{"compound": "SnCl4 on clean W(110)", "system": "coverage 0.88 per nm², reacted: split into Sn (on W) and 4 × Cl (on W), 4 Sn-Cl bonds opened", "method": "r2SCAN+rVV10", "net Bader charge on the adsorbate's original atoms [e]": -2.51, "work function change on adsorption [eV]": -0.42}
{"compound": "O2 adsorbed at the bare TiN(111) surface terminated by Ti atoms", "system": "coverage 1.08 per nm², reacted: split into 2 × O (on Ti), 1 O-O bond opened", "method": "r2SCAN+rVV10", "remark": "the slab's magnetism is unchecked; the slab's magnetism is probably much exaggerated", "net Bader charge on the adsorbate's original atoms [e]": -2.53, "work function change on adsorption [eV]": 0.01, "magnitude of the adsorbate's Hirshfeld spin moment [μB]": 0.04}
{"compound": "AlMe2Cl adsorbed on bare β-Si3N4(10-10)", "system": "coverage 0.76 per nm², reacted: split into AlCH3 (on N), CH3 (on Si) and Cl (on Si), 1 Al-C and 1 Al-Cl bonds opened", "method": "r2SCAN+rVV10", "net Bader charge on the adsorbate's original atoms [e]": 0.20, "vacuum level shift on adsorption [eV]": -0.54}
{"compound": "GaEt3 adsorbed on bare Ir(111)", "system": "coverage 0.98 per nm², reacted: split into GaC2H5 (on Ir) and 2 × C2H5 (on Ir), 2 Ga-C bonds opened", "method": "r2SCAN+rVV10", "net Bader charge on the adsorbate's original atoms [e]": 0.38, "work function change on adsorption [eV]": -1.08}
{"compound": "O2 on clean Ti(0001)", "system": "coverage 0.84 per nm², reacted: split into 2 × O (on Ti), 1 O-O bond opened", "method": "r2SCAN+rVV10", "remark": "the slab's magnetism is unchecked; the slab's magnetism is probably much exaggerated; some Bader basins are ill defined", "net Bader charge on the adsorbate's original atoms [e]": -2.55}
{"compound": "F2 on clean monoclinic ZrO2(-111)", "system": "coverage 0.75 per nm², reacted: split into 2 × F (on Zr), 1 F-F bond opened", "method": "r2SCAN+rVV10", "net Bader charge on the adsorbate's original atoms [e]": -1.58, "vacuum level shift on adsorption [eV]": 0.02}
{"compound": "F2 on clean Cu(111)", "system": "coverage 1.14 per nm², reacted: split into 2 × F (on Cu), 1 F-F bond opened", "method": "r2SCAN+rVV10", "net Bader charge on the adsorbate's original atoms [e]": -1.42, "work function change on adsorption [eV]": 0.36}
{"compound": "HBr adsorbate on the clean (110) face of rutile-structured TiO2", "system": "coverage 0.87 per nm², reacted: split into Br (on Ti) and H (on O), 1 Br-H bond opened", "method": "r2SCAN+rVV10", "net Bader charge on the adsorbate's original atoms [e]": 0.08, "vacuum level shift on adsorption [eV]": 0.13}